Computed values

Q: What does LAK on r²SCAN geometries give for an In atom (bonded to 6 O; 2.74 Å from the defect) at interstitial H (charge -1; as a hydroxyl; nearest metals Zn at 2.3 Å, Zn at 2.5 Å, Zn at 2.7 Å, In at 2.7 Å and In at 2.7 Å) in amorphous In-Zn-O with In:Zn = 1:3 (remark: such values missed their lab check, which had only other elements; a learned potential made the glass; it may ionize in a larger cell; metals trap two of the electrons, and in HSE06 such forms are almost never as stable as charge +1)?
A: The ¹¹⁵In quadrupolar coupling constant C_Q is 175 MHz.

Q: What does r2SCAN meta-GGA give for a Zn atom (bonded to 5 O; 3.75 Å from the defect) at an O vacancy holding two H (charge 0; as two H on metals; the missing O was bonded to 2 In, 1 Ga and 1 Zn; nearest metals In at 2.0 Å, In at 2.2 Å, Ga at 2.3 Å, Zn at 2.8 Å and Ga at 3.3 Å) in amorphous multicomponent oxide with In, Ga and Zn cations in a mole ratio of 3:1:2 (remark: such values missed their lab check; a learned potential made the glass; includes a lasting rearrangement of the glass)?
A: The ⁶⁷Zn NMR quadrupolar coupling parameter C_Q is 16.8 MHz and the η (EFG) is 0.54.

Task: estimate the CCSD(T) with measured sublimation enthalpies result for the reaction Rh(EtCp)(chd)(g) + 2 chd(g) → Rh(s) + 3 C6H6(g) + 7/2 C2H2(g) + 4 H2(g) (chd: 1,3-cyclohexadiene).
Answer: reaction enthalpy at 298 K 6.95 eV

Q: What does r2SCAN meta-GGA give for an O atom (bonded to 1 In and 3 Zn; to 1 In and 2 Zn without the defect; 2.96 Å from the defect) at interstitial H (charge -1; as a hydroxyl; nearest metals Zn at 2.3 Å, Zn at 2.3 Å, Zn at 2.5 Å, Zn at 2.6 Å and Zn at 2.8 Å) in amorphous In-Ga-Zn oxide (In:Ga:Zn = 2:1:3) (remark: not checked against measurements; a learned potential made the glass; metals trap two of the electrons, and in HSE06 such forms are almost never as stable as charge +1; includes a lasting rearrangement of the glass; without the cell's charged background, about 0.2 eV higher per unit of positive charge; with the core hole its sign may differ)?
A: The O 1s binding energy shift in the initial-state approximation, relative to the O mean in the pristine film is -0.33 eV and the initial-state contribution to the O 1s binding energy shift, referenced to the same atom with no defect present is 0.42 eV.

Q: What does r²SCAN+rVV10 give for an O dangling bond (backed by one Si) with added H near the interface of amorphous SiO2 on monolayer MoS2 (0.7 angstroms inside the SiO2 (amorphous) from interface 2) (remark: one site in one model; shallow levels aren't counted; a lower structure may be missing)?
A: The lowest-energy charge state throughout the monolayer MoS2 gap is 0.00 e.

Task: estimate the r²SCAN on r²SCAN+rVV10 geometries result for one triplet O2 molecule in vitreous Al2O3 (lowest-energy interstitial site of one cell, centre 2.36 Å from the nearest pristine host atom, shortest contact with the host O···Al 2.37 Å) (remark: not checked against measurements; a learned potential made the glass; the search can miss sites where the gas takes an electron or reacts).
Answer: solution energy (relative to the free gas, negative if bound) 0.74 eV

Task: estimate the DD-r²SCAN result for a defect pair of beryllium at the gallium position and fluorine at the nitrogen position (BeGa–FN) in wurtzite GaN in No. 186 (N↑ − N↓ equivalent to 1 μB at q = 0 and 0 μB at q = -1) (remark: one charge is never the lowest (negative U); such values missed their lab check).
Answer: vertical electron photoionization energy of the defect in charge state -1 1.91 eV and vertical emission energy for recombination of a valence band hole with the defect in charge state -1 1.78 eV

Q: What does RPBE on r²SCAN geometries give for rhenium impurity atoms dissolved in hexagonal NbN in No. 187 (Δμ_i ≤ 0 and vacancy E_f ≥ 0 as the only bounds on the rich limits, no limits from other compounds) (remark: the same calculation in r2SCAN missed its lab check)?
A: The Nb-rich equilibrium activation enthalpy of diffusion via V_Nb, with its most stable site as the zero of energy is 5.94 eV and the equilibrium E_a for Nb-vacancy-assisted diffusion from the ground-state site, N-rich is 4.03 eV.

Task: estimate the RPBE//r²SCAN+rVV10 result for the ligand transfer F* + Al(CH3)3 → CH3* + AlF(CH3)2, which hands CH3 to a top Hf atom (originally bonded to 6 F; already with 1 CH3 in place of as many F) on HfF4 (100) (1.52 nm² slab cell) (remark: not checked against measurements; the product has a lower form).
Answer: ΔE_rxn from the most strongly bound state found to the separated products 0.67 eV

Q: What does HSE06 on r²SCAN geometries give for an O atom (bonded to 3 In and 1 Zn; 3.06 Å from the defect) at interstitial H (charge +1; as a hydroxyl; nearest metals In at 2.8 Å, In at 2.9 Å, In at 2.9 Å, In at 3.0 Å and In at 3.0 Å) in amorphous multicomponent oxide with In, Ga and Zn cations in a mole ratio of 10:1:1 (remark: such values missed their lab check; a learned potential made the glass; includes a lasting rearrangement of the glass; the sign means little, as η is near 1)?
A: The ¹⁷O quadrupolar coupling constant C_Q is -3.01 MHz.

Task: estimate the r2SCAN meta-GGA result for bismuth at the hafnium position (BiHf) in cubic HfN in No. 225 (Δμ_i ≤ 0 and vacancy E_f ≥ 0 as the only bounds on the rich limits, no limits from other compounds) (remark: not checked against measurements).
Answer: Bi impurity formation energy in the Hf-rich limit, referenced to bulk Bi 7.61 eV and Bi impurity formation energy in the N-rich limit, referenced to bulk Bi 6.72 eV

Task: estimate the HSE06 hybrid DFT result for an O vacancy with 2 N in place of 2 O beside it near the interface of amorphous La2O3 on amorphous SiO2 (0.5 Å into the amorphous La2O3 from interface 1) (remark: one site in one model; shallow levels aren't counted).
Answer: lowest-formation-energy charge state with the Fermi level at the valence band edge of amorphous La2O3 3 e and stable charge state at the CBM of amorphous La2O3 -2 e

Q: What does DFT-LDA give for a bilayer of WSiGeN4 (N-Ge-N-W-N-Si-N from the bottom) on WSiGeN4 (N-Si-N-W-N-Ge-N from the bottom) sliding from AbBcBbA BaAcAaB to AbBcBbA CbBaBbC stacking (site letters run upward through the stack, cations lowercase and anions uppercase) (remark: not checked against measurements)?
A: The cell parameter a (kept at the isolated-layer value) is 2.932 Å, the sliding barrier (out of AbBcBbA BaAcAaB stacking) is 37.91 meV per unit cell, the sliding barrier per area (out of AbBcBbA BaAcAaB stacking) is 5.090 meV/Å², the sliding barrier (out of AbBcBbA CbBaBbC stacking) is 0.65 meV per unit cell and the peak interlayer shear stress (out of AbBcBbA BaAcAaB stacking) is 1076 MPa.

Task: estimate the r2SCAN meta-GGA result for a defect pair of nitrogen at the oxygen position and sulfur at the oxygen position (NO–SO) in monoclinic Ga2O3 (energetically preferred configuration in each charge state) (remark: not checked against measurements).
Answer: P_min (q = +3, E_F at VBM), lowest principal value of the elastic dipole tensor P_ij (P > 0 for expansion) 6.6 eV, elastic dipole tensor, middle principal component, q = +3, E_F at VBM, positive if the defect expands the lattice 15.7 eV and highest elastic dipole principal value for the defect with charge +3, Fermi level at the top of the valence band (expansion positive) 29.1 eV

Task: estimate the r²SCAN-D4//ωB97X-D3(BJ) result for an intermediate in the gas-phase ligand metathesis MoO2Cl2 + BBr3 → MoO2BrCl + BBr2Cl (singlet state, after bond formation but before bond cleavage) (remark: not checked against measurements).
Answer: relative enthalpy at 298 K (vs. separated reactants) 30.5 kJ/mol

Task: estimate the HSE06 ΔSCF on r²SCAN+rVV10 geometries result for an In atom (in CH3In; bonded to C, and to Cl and Si of the surface) of reacted InMe3 (split into CH3ClIn (with Cl from the slab, on Si) and C2H6 (with no bond to the surface)) on Si0.5Ge0.5(100)-(2×1) with the dangling bond of every dimer atom saturated by one Cl (θ = 0.82 nm⁻²) (remark: not checked against measurements; one random arrangement of the alloy; other products may be lower).
Answer: ΔCEBE(In 3d5/2) relative to In bonded to 3 C in gas-phase InMe3 -0.17 eV

Task: estimate the r²SCAN+rVV10 result for SnS2 in P-3m1 (1T polytype, in tension along [10-10], other stresses relaxed) (remark: past the first instability in r2SCAN+rVV10).
Answer: lateral strain in the [-12-10] direction at 15% elongation -1.9 %, lateral strain in the [-12-10] direction at 17.5% elongation -2.1 %, lateral strain in the [-12-10] direction at 18.8% elongation -2.2 % and lateral strain in the [-12-10] direction at 20% elongation -2.4 %

Task: estimate the HSE06 hybrid DFT result for a defect pair of boron at the aluminum position and a native nitrogen interstitial (B_Al–N_i) in wurtzite AlN in No. 186 (charge 0, spin 1/2, about Cs symmetry, nucleus: B with 4 N at 1.51 to 1.64 Å, part of the defect, 1.51 Å from the atom with the most spin).
Answer: ¹¹B quadrupolar coupling constant C_Q -0.46 MHz, quadrupole asymmetry parameter 0.27, spin-up minus spin-down electron count in the atom's Voronoi cell -0.002 electrons, N_s↑ − N_s↓ in the atom's PAW sphere -0.004 electrons and p contribution to the site's PAW-sphere spin magnetisation -0.013 electrons

Q: What does PBEsol on r²SCAN+rVV10 geometries give for a free-standing (101) film of 6 cation layers cut from tetragonal (P42/nmc) HfO2 (indexed on a 3.6 × 3.6 × 5.2 Å cell, bare, doped with 2 In for Hf and 1 O vacancy per 45 Å² cell, dopants in the second cation layer) (remark: the same calculation in r2SCAN+rVV10 missed its lab check; the doped film is only metastable; the doped film is only metastable with the dopants in the middle; includes a rearrangement of a face with the dopants in the middle)?
A: The ΔE_seg(In) relative to the middle of the film, < 0 if favorable is -0.393 eV per In.

Q: What does DFT (PBEsol) give for Nb randomly substituted for Ta in cubic Ta in No. 229 (N_defects/N_sites = 6.0/100)?
A: The closest Nb···Nb contact is 2.82 Å, the smallest separation between any niobium atom and its nearest tantalum neighbour is 2.81 Å and the closest Ta···Ta contact is 2.80 Å.

Q: What does HISS give for C substituting for Ga near the interface of Al2O3 on GaN(0001) (1.3 Å deep in GaN, interface 1, Ga-face (0001) GaN/Al2O3) (remark: one site in one model; includes a wider rearrangement of the stack; the same calculation in HSE06 missed its lab check)?
A: The thermodynamic charge transition level ε(0/-3) referenced to the GaN valence band maximum is 3.65 eV.

Q: What does r²SCAN+rVV10 give for Y-substituted Pbca HfO2 (antipolar orthorhombic), Y/(all cations) = 6.25%, compensating O vacancy site fraction = 1.56% (film constrained in plane to the (001) net of the polar phase, biaxially strained by +3%, own lowest-energy orientation, alloy modeled by one Hf30Y2O63 SQS) (remark: not checked against measurements)?
A: The pseudocubic lattice parameter, shortest axis is 4.904 Å, the pseudocubic lattice parameter b_pc, with a_pc ≤ b_pc ≤ c_pc is 5.185 Å and the longest cell edge in the pseudocubic setting is 5.402 Å.

Q: What does r2SCAN meta-GGA give for beryllium at the aluminum position (BeAl) in tetragonal NbAl3 in No. 139 (energetically preferred site among the inequivalent ones)?
A: The QTAIM atomic charge q(Be) is 0.29 e, the Be site moment, m(Be) is 0 μB, the defect relaxation volume is -4.6 Å^3, the shortest beryllium-niobium distance is 2.68 Å and the shortest beryllium-aluminum distance is 2.83 Å.

Q: What does HSE06-D3(BJ)//r²SCAN+rVV10 with a CCSD(T) cluster correction give for the etch step (*N)2(*NH)SiF + HF(g) → (*N)(*NH)SiF2 + *NH (HF breaking the Si-N back bond (to *N), with a neighbouring group of the surface as the proton's relay) on (0001) face of beta-Si3N4 carrying 6.0 OH and 6.0 NH groups per square nanometer (A_cell = 1.50 nm²) (remark: r2SCAN+rVV10 missed its lab check on barriers; a higher saddle may lie on the way; a lower path may exist; the surface is metastable, as it has a lower form)?
A: The activation energy E_a with respect to the adsorbed reactant state is 2.29 eV, the energy of the transition state with respect to the infinitely separated reactants is 1.78 eV and the backward barrier is 1.51 eV.

Task: estimate the HSE06//r²SCAN+rVV10 result for a rearranged form of amorphous HfO2 with F, after adsorbing 6.7 HF per nm² (1.20 nm² cell) (remark: a rebuilt layer, which a real surface needn't reach; one patch of a glass that a learned potential made).
Answer: ΔV_vac relative to the unmodified surface, referenced to the bulk-like potential in the slab interior -0.30 eV

Task: estimate the r²SCAN+rVV10 result for the etch step (*Ge)2(*SiCl)SiCl + Cl(g) → (*Ge)(*SiCl)SiCl2 + *Ge• (Cl• breaking the Si-Ge back bond, from the Si side; Ge in place of two of the site's Si neighbours) on mono-Cl-terminated Si(100)-(2×1) (one Cl bonded to each dimer atom) (1.18 nm² slab cell) (remark: not checked against measurements; without the halogen atom's spin-orbit coupling).
Answer: adsorption energy E_ads prior to reaction, with negative values for exothermic adsorption -0.30 eV

Q: What does ωB97M-V/SMD//B3LYP-D4 give for the second intermediate (Int2) in aqueous OH⁻ cleavage of the Si-Si bond in the Si(SiH3)F2-SiH3 silicon cluster model (no further explicit waters, etchant at 1 mol/L, associative path; at this point: with the bond broken and a new group on the center)?
A: The intrinsic atomic orbital partial charge on the central silicon atom is 1.63 e, the IAO-derived partial atomic charge on the Si being displaced is -0.21 e and the Si-O WBO (newly formed bond) is 0.85.

Task: estimate the r²SCAN+rVV10 result for Li-Sc co-doped h-BN-like ZnO (8.33% Li, 8.33% Sc of cation sites), constrained to be planar (fully relaxed, single Zn40Li4Sc4O48 SQS).
Answer: volume/cation 22.55 Å^3 and ratio of lattice constants c/a 1.298

Task: estimate the transition-state theory on RPBE//r²SCAN+rVV10 result for the etch step CF4(g) → CF3 (on 2 Ti) + F (on 1 Ti) (CF4 breaking its C-F bond) on bare TiN(100) surface (1.16 nm² slab cell) (remark: not checked against measurements).
Answer: log10 of the rate of passing over the activation barrier in s⁻¹ per available site, gas reactant at 1 Torr, 25 °C -16.6, log10 of the rate of passing over the activation barrier in s⁻¹ per available site, gas reactant at 1 Torr, 250 °C -8.1 and log10 of the rate of passing over the activation barrier in s⁻¹ per available site, gas reactant at 1 Torr, 600 °C -3.3

Task: estimate the r2SCAN meta-GGA result for C on Si's site with added H near the interface of SiO2 on the polar faces of 4H-SiC (6.4 Å into the 4H-SiC from interface 2, the C face, (000-1), of 4H-SiC against SiO2) (remark: one site in one model; not checked against measurements).
Answer: E_bind(H) (isolated-atom reference, exothermic positive, E_F = E_CBM of 4H-SiC) 2.06 eV

Q: What does r²SCAN+rVV10 give for Fe_2 cluster adsorbed on Cu(111) (lowest-energy 2D structure, lying flat)?
A: The minimum intra-cluster Fe-Fe bond length is 2.27 Å, the shortest interatomic distance to Cu in the surface is 2.37 Å, the overall charge state of the cluster from Bader charge analysis is 0.54 e, the total Hirshfeld spin moment of the cluster is 6.6 μB and the E_adh, frozen free-cluster reference (positive = bound) is 4.59 eV.

Task: estimate the TASK result for substitutional Zn on an Hf site near the amorphous HfO2/amorphous InGaZnO4 interface (7-coordinated site (all O) in amorphous HfO2, 5.5 Å away from interface 2) (remark: one site in one model; involves a charge at which the stack's own anions bond to each other; the same calculation in HSE06 missed its lab check).
Answer: 0/-2 trap level above the valence band edge of amorphous InGaZnO4 0.73 eV